Simulation summary

compound; space group; case; method; remark; result
water-solvated [MnCl3(H2O)3] complex; -; octahedrally coordinated, four unpaired electrons, S = 2; B3LYP-D4/C-PCM with no outer waters; -; "shortest bond length from Mn to Cl 2.270 Å; longest bond length from Mn to Cl 2.286 Å; shortest bond length from Mn to water 2.094 Å; longest bond length from Mn to water 2.286 Å"
C54 titanium digermanide; Fddd; axes labelled so that c > b > a; HSE06; not checked against measurements; "Fermi surface area summed over both spins 20.9 Å⁻²; mean Fermi velocity 8.85 ×10⁵ m/s; density of states at the Fermi level 0.253 states/(eV atom)"
a-Si3N4 surface bearing 4.3 NH2 groups and 4.3 NH groups per nm²; -; "reaction N-H* + Hf(NMe2)4 → N-Hf(NMe2)3* + HNMe2 (Hf(NMe2)4 = tetrakis(dimethylamido)hafnium) at a full inhibitor layer of HCOOH (bound by HCOOH + NH2* → CHO2* + NH3; 4.3 per nm²), less one molecule per cell,, in-plane cell area 1.16 nm²"; HSE06-D3(BJ)//r²SCAN+rVV10; "not checked against measurements; its edge-sharing tetrahedra may be unusually reactive; one patch of a glass that a learned potential made; other bonds change too; the separated products may be too high; the slab has a lower form"; reaction energy (from the separated reactants to the separated products) -1.81 eV
uncovered (110) face of molybdenum; -; "Cl atom (in ClW; bonded to W) of reacted WCl5 (split into ClW (on Mo) and 4 × Cl (on Mo)), surface coverage 0.89 nm⁻²"; r²SCAN ΔSCF on r²SCAN+rVV10 geometries; "its lab check passed, but had no case like this; other products may be lower; a charge-transfer final state, so the main line may lie higher"; core-level Cl 2p3/2 binding energy (from the Fermi level, calibrated to one measured line) 198.36 eV
bare RuAl(110); -; W atom (bonded to 5 Cl, and to Al of the surface) of intact adsorbed WCl5, coverage 1.00 per nm²; r²SCAN ΔSCF on r²SCAN+rVV10 geometries; "its lab check passed, but had no case like this; its calibration, in a metal, may not carry over; at best metastable, as a reacted form is lower; about the mean of a spin-split line; may include a change of magnetic state; less sure for a transition metal in a compound"; core-level W 4f7/2 binding energy (from the Fermi level, calibrated to one measured line) 32.31 eV
diamond cubic silicon; -; C–Sb defect pair (C_Si–Sb_Si), charge 0, spin 1/2, about C3v symmetry, nucleus: Si with 4 Si at 2.34 to 2.36 Å, 6.38 Å from the atom with the most spin, mean of 3 alike; DD-PBE0 on HSE06 geometries; -; net spin on the atom (in its Voronoi cell) 0.017 electrons
isolated neutral Mo–La diatomic system; -; pair energy minus the sum of the isolated-atom energies, lowest state found; scalar-relativistic LDA; not checked against measurements; "interaction energy (1.4 Å apart) 35.69 eV; interaction energy (1.5 Å apart) 19.69 eV; interaction energy (1.6 Å apart) 9.490 eV; interaction energy (1.8 Å apart) -0.742 eV; interaction energy (2 Å apart) -4.117 eV; interaction energy (2.2 Å apart) -4.813 eV"
interstitially incorporated O2 molecule in amorphous-phase InGaZnO4; -; void-adjacent site where it sits as triplet O2 in charge state 0, neither O bonded to a metal; HSE06; "a learned potential made the glass; not checked against measurements, and a related check on crystals missed; one site in one model; includes a lasting rearrangement of the glass"; effective correlation energy U -0.02 eV
a single Ir adatom on Ir(111) with Mo in a quarter of its top layer; -; -; r²SCAN+rVV10; "this method missed its lab check on metal adatoms; the added element's arrangement is assumed"; adsorption energy from the free atom (negative if bound) -6.097 eV
the gas-phase ion-pair formation e⁻ + CaBr2 → CaBr⁺ + Br⁻ + e⁻; -; -; ωB97M-V//ωB97X-D3(BJ); not checked against measurements; thermochemical threshold energy at 0 K 7.04 eV
bare Ru(0001); -; reaction benzotriazole → C6H4N3* + H* (by C-H scission), 1.01 nm² cell; optB88-vdW//r²SCAN+rVV10; not checked against measurements; reaction energy (from the separated reactants to the adsorbed products) -2.22 eV
HfO2 in space group Pca2₁ (No. 29); -; (001)-oriented film, -3% biaxial strain; r²SCAN+rVV10; -; "density 10.997 g/cm³; effective polar phonon frequency 339 cm-1"
a-SiO2 with an OH site density of 4.1 sites/nm²; -; "reaction AcOH → OAc* + H* (by O-H scission, opening one of the surface's Si-O bonds; AcOH = acetic acid), lateral cell area 1.45 nm², under 10 Pa of gas"; transition-state theory on HSE06-D3(BJ)//r²SCAN+rVV10; "r2SCAN+rVV10 missed its lab check on sticking probabilities; a lower path may exist; one patch of a glass that a learned potential made; the product can fall back, so it assumes a further step that takes 1 s; the slab has a lower form; with estimated vibrations"; "log10 of the net rate per site in s⁻¹, ignoring competing reactions (150 °C) -7.3; log10 of the net rate per site in s⁻¹, ignoring competing reactions (250 °C) -6.5; log10 of the net rate per site in s⁻¹, ignoring competing reactions (350 °C) -7.6; log10 of the net rate per site in s⁻¹, ignoring competing reactions (450 °C) -8.6"
gaseous IrO; -; name: iridium monoxide; binary-encounter-Bethe (BEB) theory on Hartree-Fock orbitals with an ωB97M-V threshold; "not checked against measurements; Hartree-Fock's electronic state may differ from DFT's; a ground state's spin is unsure"; "total electron-impact ionization cross section at 70 eV 7.24 Å²; total electron-impact ionization cross section at 100 eV 7.16 Å²; total electron-impact ionization cross section at 200 eV 5.92 Å²; total electron-impact ionization cross section at 500 eV 3.62 Å²; total electron-impact ionization cross section at 1000 eV 2.23 Å²"
otherwise H-covered Ge(001)-2×1 under −3.0% in-plane strain; -; reaction Cl* + H* → HCl(g) (recombinative desorption) at the two atoms of one dimer (Ge-Cl and Ge-H), in-plane supercell area 2.41 nm²; transition-state theory on HSE06-D3(BJ)//r²SCAN+rVV10 with a ωB97M-V cluster correction; "r2SCAN+rVV10 missed its lab check on barriers; the products lie above the transition state"; "log10 of the rate constant of crossing the barrier in s⁻¹ (300 °C) -3.8; log10 of the rate constant of crossing the barrier in s⁻¹ (400 °C) -1.3; log10 of the rate constant of crossing the barrier in s⁻¹ (500 °C) 0.6"
gas-phase dissociative electron attachment e⁻ + InCl(OEt) → In(OEt)⁻ + Cl; -; -; ωB97M-V//ωB97X-D3(BJ); not checked against measurements; thermochemical threshold energy at 0 K 1.90 eV
rhombohedral indium monoselenide; -; H interstitial (H_i); HSE06; a lower state may be missing; "highest stable charge 1 e; lowest stable charge -1 e"
O2 adsorbed on bare RuO2(110); -; coverage 0.85 per nm², intact; rev-vdW-DF2; the same calculation in r2SCAN+rVV10 missed its lab check; adsorption energy (negative if bound) -1.48 eV
Ga dangling bond (backed by three N) with added OH near the interface of SiO2 on the polar faces of GaN; -; Ga-face GaN(0001)/SiO2, interface no. 1, 0.7 Å on the GaN side; TASK; "one site in one model; shallow levels aren't counted; a lower structure may be missing; the passivant also bonds to other atoms; the defect moves or rebonds away from this site"; "stable charge with the Fermi level at the VBM of GaN 2 e; stable charge with the Fermi level at the CBM of GaN 0.00 e"
electron-impact ion-pair formation from gas-phase SiFCl2Br giving SiFClBr⁺ and Cl⁻; -; -; ωB97M-V//ωB97X-D3(BJ); not checked against measurements; thermochemical threshold energy at 0 K 9.16 eV
Pb adatom on a free-standing 1H-WSe2 monolayer containing a single top-layer Se vacancy; -; -; r²SCAN+rVV10; not checked against measurements; "barrier to pass through the sheet from where it lands (from above) 7.19 eV; barrier to pass through the sheet from where it lands (from below) 5.09 eV"
Rh2YSi2; I4/mmm; -; r²SCAN + SOC; not checked against measurements; "product ρλ of resistivity and mean free path (constant mean free path, along a) 19.4 ×10⁻¹⁶ Ω m²; product ρλ of resistivity and mean free path (constant mean free path, along c) 11.3 ×10⁻¹⁶ Ω m²; product ρλ of resistivity and mean free path (constant mean free path, averaged over directions) 15.7 ×10⁻¹⁶ Ω m²"
AlMe2F adsorbed on hydroxylated α-Al2O3(0001), with 15.3 bridging OH per nm²; -; molecular adsorption, coverage 0.73 nm⁻²; r²SCAN+rVV10; -; "deformation energy of the surface 0.50 eV; deformation energy of the adsorbate 0.69 eV; interaction energy of the deformed adsorbate and surface -3.25 eV; nonlocal dispersion term of the adsorption energy -0.33 eV"
Mn at the Ru(0001)/Si-terminated 3C-SiC(111) coincidence interface; -; 1 solute per 0.76 nm², 4:3 surface unit cell match, twist angle 30°, SiC strain 1.4% and 1.4%; r2SCAN; "not checked against measurements; an idealized interface, with no sites tried inside the SiC"; segregation energy from a substitutional site in bulk Ru (negative if bound) (most stable site) -0.54 eV
glassy As2Se3; -; reaction As-As + H2O → As-OH + H-As of one molecule with one As-As bond, at one 2.57 Å bond picked as typical, with the attacked As bonded to 2 Se and 1 As, and the leaving As to 2 Se and 1 As at angles of 96° and 97° to the bond; r²SCAN+rVV10; a learned potential made the glass; "zero-point correction to the energy of the molecule beside the bond before it reacts (relative to the free gas and the empty glass) 0.07 eV; zero-point correction to the reaction energy (from the free gas and the empty glass) -0.01 eV"
B on Se's site in free-standing monolayer 2H-WSe2; -; -; HSE06; not checked against measurements; formation energy when neutral (from α-B and solid Se) 3.54 eV
carbon substituting for oxygen together with added fluorine near the amorphous Al2O3/amorphous InGaZnO4 interface; -; 1.2 Å deep in a-InGaZnO4, measured from interface 1; HSE06; "one site in one model; includes a wider rearrangement of the stack; a nearby site is lower; a lower state of another sort isn't counted; not checked against measurements"; "binding energy (positive if bound) relative to interstitial F 6.3 Å into the amorphous InGaZnO4 (Fermi level at the VBM of amorphous InGaZnO4) -2.52 eV; binding energy (positive if bound) relative to interstitial F 6.3 Å into the amorphous InGaZnO4 (Fermi level at mid-gap of amorphous InGaZnO4) 0.10 eV; binding energy (positive if bound) relative to interstitial F 6.3 Å into the amorphous InGaZnO4 (Fermi level at the CBM of amorphous InGaZnO4) 0.24 eV"
Si-C cleavage by OH⁻(aq) in Si(OH)3-C(SiH3)3 (cluster model for SiC or SiCO); -; 3 added explicit waters, c(etchant) = 1 mol/L, along the associative path; ωB97M-V/SMD//B3LYP-D4; this method missed its lab check; "Gibbs energy barrier at 25 °C (largest rise from the reactants or any minimum reached first) 63.4 kJ/mol; log10 of the Eyring rate per bond in s⁻¹ (25 °C, 1 mol/L of etchant) 1.7; log10 of the second-order Eyring rate constant per bond in L mol⁻¹ s⁻¹ (25 °C, dilute limit) 5.1"
bare Cu(111); -; "W atom (in C5O5W; bonded to 5 C, and to 3 Cu of the surface) of reacted W(CO)6 (split into C5O5W (on Cu) and CO (on Cu)), coverage 1.14 per nm²"; r²SCAN+rVV10; other products may be lower; "shortest bond length W-C 1.99 Å; longest bond length W-C 2.06 Å; shortest bond length W-Cu (to the surface) 2.74 Å; longest bond length W-Cu (to the surface) 2.76 Å; height above the adsorbate-free surface's top heavy atom 2.4 Å"
gaseous Se(SiMe3)2; -; name: bis(trimethylsilyl)selenium; ωB97M-V//ωB97X-D3(BJ); -; "Se 4p share of the orbital emptied by vertical ionization 86 %; C 2p share of the orbital emptied by vertical ionization 8 %; root-mean-square radius of the orbital emptied by vertical ionization 1.8 Å"
RhNb; P4/mmm; r²SCAN geometry; PBEsol + Boltzmann transport with a constant mean free path; "not checked against measurements; the lattice has imaginary phonons at 295 K in one or more functionals"; "transverse orbital magnetoresistance Δρ/ρ (averaged over three axes, with field times mean free path at 100 T nm) 0.46 %; transverse orbital magnetoresistance Δρ/ρ (averaged over three axes, with field times mean free path at 1000 T nm) 14 %; longitudinal orbital magnetoresistance Δρ/ρ (averaged over three axes, with field times mean free path at 100 T nm) 0.17 %; longitudinal orbital magnetoresistance Δρ/ρ (averaged over three axes, with field times mean free path at 1000 T nm) 6.1 %"
amorphous In-Ga-Zn oxide (In:Ga:Zn = 2:1:1); -; "Zn atom (bonded to 4 O; 3.48 Å from the defect) at interstitial H (charge +1; as a hydroxyl; nearest metals Zn at 2.5 Å, In at 2.5 Å, In at 2.6 Å, Ga at 2.7 Å and In at 3.1 Å)"; HSE06 on r²SCAN geometries; "such values missed their lab check; a learned potential made the glass"; quadrupole coupling C_Q of ⁶⁷Zn -25.7 MHz